DFT results

compound & symmetry & case & functional & remark & substitution energy [eV] \\
\hline
GeS2 & P4_2/nmc, no. 137 & S-site I, 1 in 16 & r²SCAN-L & doubtful: it includes the strain energy of another functional's geometry & 1.47 \\
GaAl2PSb2 & P1, no. 1 & Sb-site Ge (site 2 of 4), 1 in 8 & PBEsol & - & 0.53 \\
MoSi7C8 & I-4m2 & Ga substituting for Si (site 2 of 2), 1 in 14 & SevenNet-0 (machine-learned potential) & - & 1.08 \\
ScFe2SnO6 & R3, no. 146 & Sn-site In, 1 in 4 & PBEsol & - & -0.27 \\